First-principles data

Ca2NbPt3Ge4 (space group C222) / HISS / density of states within about 0.4 eV of the Fermi level 0.318 states/eV per atom
Sc3IrGa2Al3, (10-10)-oriented film, slab thickness of about 12 Å, indexed in the ordered cell, Ga atoms nearest the surface replaced with Sn / hybrid DFT (HSE06) (remark: doubtful: the average over energy may be far from the value at the Fermi level itself, and can even change the other way) / density of states within about 0.2 eV of the Fermi level 0.489 states/eV per atom
tetragonal Co3Ni2Si10 (space group I4/mmm), Zn_{Si} center (site 1 of 3), dopant: Zn, 5% / DFT (r2SCAN) / density of states within about 0.4 eV of the Fermi level 0.260 states/eV per atom
cubic VWCr2 (space group Fm-3m) / DFT (PBEsol) / lowest optical phonon at the zone centre (negative if imaginary) 236.7 cm⁻¹
Na2Tl3Br5, (100)-oriented film, roughly 13 angstroms thick, using the ordered phase's crystallographic axes / TASK / ionization potential 5.97 eV
rhombohedral Co2Pt3Cu3 (space group R3m) / DFT (PBEsol) / formation energy 0.09 eV per atom
orthorhombic Pt3B (space group P222_1), Al_{B} center, on 1 of 8 sublattice sites / vdW-DF2 / density of states within about 0.4 eV of the Fermi level 0.486 states/eV per atom
WTiMo2S8 (space group Imm2), neutral W-on-Mo antisite, 24-atom cell, from the pure elements / SevenNet-0 (machine-learned potential) (remark: doubtful: it includes the strain energy of another functional's geometry) / formation energy 0.16 eV
ZrSSe (space group Pmn21), neutral Se vacancy (site 2 of 2), 24-atom cell / r2SCAN+D3(BJ) / mean outward shift of the defect site's first shell of neighbours 0.063 Å / largest shift of a host atom 0.123 Å
orthorhombic CaGaAl2 (space group Pnma), (001) surface, film 5.6 angstroms in thickness / DFT (r2SCAN) (remark: doubtful) / work function 3.80 eV
orthorhombic Ca3Pt2Au (space group Cmmm), (010) surface, film 14.7 angstroms in thickness / optPBE-vdW / calculated band gap 0.00 eV
tetragonal Pt2AuCu5 (space group I4/mmm), Co_{Cu} center (next to 8 Cu and 4 Pt), on 1 of 20 sublattice sites / DFT (PBEsol) / substitution energy 0.86 eV
Co4InO8 (space group F-43m), (001) surface, 12.2 Å film / hybrid DFT (HSE06) (remark: doubtful: differences from other cells or methods may come from unequal k-meshes, smearings or other settings) / ionization potential 6.64 eV
trigonal PdAuNiSn2 (space group P3m1), Bi_{Sn} center (next to 3 Ni and 3 Pd), on 1 of 12 sublattice sites / DFT (r2SCAN) / lattice constant a 4.419 Å / lattice constant c 10.90 Å / mean distance from the doped site to its 6 nearest neighbours 2.732 Å / change in volume per atom 1.208 %
rhombohedral MgPb2Sn2S5 (space group R3m), (11-20) surface, film 8.0 angstroms in thickness / r2SCAN+SOC / calculated smallest direct gap 1.501 eV
orthorhombic ScSbTe3 (space group Pnma) / DFT (r2SCAN) / volume 33.7 Å³ per atom
monoclinic ordered In0.875Ga0.125As (space group P2), Sn_{As} center (site 4 of 4), on 1 of 16 sublattice sites / PET-OMAD-S (machine-learned potential) / substitution energy 1.11 eV
tetragonal Ta2Ru (space group P4/mmm), (101) surface, film 12.1 angstroms in thickness / MACE-MPA-0 (machine-learned potential) / surface energy 2.66 J/m²
cubic Sr2RuH6 (space group Fm-3m), (111) surface, film 13.0 angstroms in thickness / DFT (PBEsol) / ionization potential 3.38 eV
monoclinic Sn2SiGeN4 (space group Cm) / DFT (PBEsol) / mean electronic relative permittivity 10.13 / long-wavelength refractive index (mean over directions) 3.182
monoclinic MnNiS4 (space group C2/m), nanosheet, 1-layer-thick film / r2SCAN+rVV10 / ionization potential 5.91 eV
TiSi2 (space group P3212), Mg substituting for Ti, 1 in 9 / HSE03+SOC / density of states within about 0.4 eV of the Fermi level 0.335 states/eV per atom
Ta2NbAsP2 (space group Amm2), (010) surface, 10.0 Å film / vdW-DF2 (remark: doubtful: it includes the strain energy of another functional's geometry) / surface energy 2.15 J/m²
Mn2PAs (space group Pmn21) / DFT (r2SCAN) / calculated band gap 0.00 eV